DFT results

| formula | case | theory | Ga-C distance (breaking bond) [Å] | Ga-C Mayer bond order (breaking bond) | H-Cl distance (breaking bond) [Å] | H-Cl Mayer bond order (breaking bond) | Ga-Cl distance (forming bond) [Å] | Ga-Cl Mayer bond order (forming bond) |
|---|---|---|---|---|---|---|---|---|
| TS of the protolysis Ga(CH3)2Cl(g) + HCl(g) → Ga(CH3)Cl2(g) + CH4(g) | singlet PES | ωB97X-D3(BJ) | 2.08 | 0.73 | 1.50 | 0.55 | 2.48 | 0.46 |